DFT results

Q: What does PBE give for Al3HoC3 (P63/mmc, hexagonal)?
A: The formation energy is -0.3 eV/atom.